Simulation summary

Task: estimate the r²SCAN result for Mo2K3RbO8 in P-3m1.
Answer: average atomic basin volume of rubidium from Bader analysis 25.1 Å3, average atomic basin volume of potassium from Bader analysis 22.3 Å3, average atomic basin volume of molybdenum from Bader analysis 11.3 Å3 and average atomic basin volume of oxygen from Bader analysis 20.3 Å3

Q: What does r²SCAN give for Ga7Pt12La2 in P-6?
A: The per-atom electron population of the occupied Ga(4s) states is 1.2, the E_F-referenced center of mass of the occupied Ga 4s partial DOS is -7.41 eV, the per-atom electron population of the occupied Ga(4p) states is 2.2 and the E_F-referenced center of mass of the occupied Ga 4p partial DOS is -4.16 eV.

Task: estimate the r²SCAN result for Pt3Ni5 in P4/mmm.
Answer: G-modulus 94.1 GPa, Young's modulus (Y) 248 GPa, Poisson's ratio ν 0.32, volumetric mass density 14.6 g/cc, K 226 GPa and Ranganathan–Ostoja-Starzewski anisotropy index 1.0

Q: What does r2SCAN + spin-orbit coupling give for D022 Pd3V?
A: The magnetic anisotropy constant K is 0.37 MJ/m³ and the anisotropy energy E_ani is 0.14 meV per magnetic atom.

Task: estimate the r2SCAN+rVV10 result for C13H8Br3NO in P-1.
Answer: volume 12.1 Å³/atom

Q: What does r2SCAN+rVV10 give for 1T-RhTe2?
A: The interband imaginary permittivity ε″ at 3 eV is 12 and the interband imaginary permittivity ε″ at 5 eV is 4.8.

Task: estimate the r²SCAN result for RaTa2O6 in Pbam.
Answer: radium electric field gradient (V_zz) 28.5 ×10²¹ V/m², EFG asymmetry (Ra) 0.14, tantalum electric field gradient (V_zz) 16.9 ×10²¹ V/m², EFG asymmetry (Ta) 0.49, unsigned quadrupole coupling constant (QCC) of Ta 1297 MHz and max. NQR freq. (Ta) 271 MHz

Q: What does r²SCAN give for Co6Mg2C in Fm-3m?
A: The magnetization is 0.82 T and the degree of spin polarisation at the Fermi energy is 7 %.

Task: estimate the r2SCAN shifted to the HSE06 gap + spin-orbit coupling result for Ba3O2At2 in C2/m.
Answer: direct-transition absorption onset at α = 1 × 10⁴ cm⁻¹ 3.45 eV, calculated absorption threshold measured from the band-gap energy 0.09 eV, direct-transition absorption onset at α = 10 × 10⁴ cm⁻¹ 4.47 eV, absorption coefficient at 589 nm from direct transitions 0.00 per μm and ideal solar cell efficiency η (thickness L = 0.5 μm, direct absorption) 1.5 %

Q: What does r²SCAN give for Sc2Y3Ge3 in P63/mcm?
A: The mean combined spin moment of each Sc atom and the polarization it induces is 0.35 μB.

Task: estimate the r2SCAN+rVV10 shifted to the HSE06 gap result for Ag2SiTe3 in P21/c.
Answer: n(589 nm) at 41° from c 3.60, 589 nm refractive index along an indicatrix axis inclined at 13° to a 3.87 and n_b(589 nm) 3.87

Q: What does r²SCAN give for AlRu2Ge in Fm-3m?
A: The R at λ = 450 nm is 44 %, the R at λ = 550 nm is 37 %, the R at λ = 633 nm is 28 % and the R at λ = 650 nm is 26 %.

Q: What does r2SCAN+rVV10 give for AuAsSe in P21/c?
A: The m_h* at 3° from [10−1] is 0.31 m_e, the m_h* along b is 0.64 m_e and the m_h* at 3° from [101] is 1.2 m_e.

Task: estimate the r²SCAN result for La4NiIr2 in C2/m.
Answer: plasma energy ħω_p 3.23 eV, v_F,rms 3.72 ×10⁵ m/s, bulk resistivity × electron mean free path 18.4 ×10⁻¹⁶ Ω m², minimum plasma energy ħω_p 2.96 eV, largest principal value of ω_p 3.55 eV and product of resistivity and electron mean free path along the most favourable axis 15.1 ×10⁻¹⁶ Ω m²

Task: estimate the r²SCAN result for TaPd4In in C2/m.
Answer: average partial charge on tantalum by Bader partitioning 1.43 e, average partial charge on palladium by Bader partitioning -0.53 e and average partial charge on indium by Bader partitioning 0.69 e

Q: What does r2SCAN+U shifted to the HSE06 gap give for K3Mn(CO3)(PO4) in P21/m?
A: The n_b(589 nm) is 1.56, the refractive index at 589 nm normal to the bc plane is 1.61 and the refractive index along the c axis at 589 nm is 1.63.

Q: What does r²SCAN give for GaCrIr2 in I4/mmm (remark: metallic, and in good metals electrons carry most of the heat)?
A: The ratio of bulk modulus to shear modulus is 2.01, the v_l is 5.25 km s⁻¹, the shear wave velocity is 2.87 km s⁻¹, the Debye velocity is 3.20 km s⁻¹, the characteristic Debye temperature Θ is 398 K and the κ_ph,min is 1.1 W m-1 K-1.

Q: What does r²SCAN give for LaCu2GaAl in P4/nmm?
A: The interband imaginary permittivity ε″ at 3 eV is 7.5 and the interband imaginary permittivity ε″ at 5 eV is 8.3.

Q: What does r2SCAN+rVV10 give for RbLiCaI4 in P21/m?
A: The average partial charge on rubidium by Bader partitioning is 0.84 e, the average partial charge on lithium by Bader partitioning is 0.88 e, the average partial charge on calcium by Bader partitioning is 1.56 e and the average partial charge on iodine by Bader partitioning is -0.82 e.

Task: estimate the r2SCAN+rVV10 result for C24H24Cl6Cu2N4O8 in P-1.
Answer: nearest-neighbour bond length d(H–C) 1.08 Å, nearest-neighbour bond length d(C–O) 1.26 Å, nearest-neighbour bond length d(N–C) 1.32 Å, closest N–N contact distance 1.33 Å, closest C–C contact distance 1.38 Å and nearest-neighbour bond length d(C–Cl) 1.77 Å

Q: What does r²SCAN give for Ni21Ti2B6 in Fm-3m?
A: The bulk modulus B is 249 GPa.

Task: estimate the r²SCAN result for Sr6Lu2Al4O15 in C2.
Answer: average partial charge on strontium by Bader partitioning 1.61 e, average partial charge on lutetium by Bader partitioning 2.18 e, average partial charge on aluminum by Bader partitioning 2.54 e and average partial charge on oxygen by Bader partitioning -1.61 e

Q: What does r²SCAN give for Zn3Cu2Ti in P63/mmc?
A: The volume is 13.6 Å³/atom.

Q: What does r²SCAN give for BiPaSi2O8 in I-4m2?
A: The per-atom electron population of the occupied Pa(5f) states is 1.4, the band center ε_5f − E_VBM of occupied Pa states is -2.86 eV, the per-atom electron population of the occupied Si(3p) states is 0.8, the band center ε_3p − E_VBM of occupied Si states is -4.75 eV, the per-atom electron population of the occupied O(2p) states is 5.0 and the band center ε_2p − E_VBM of occupied O states is -3.18 eV.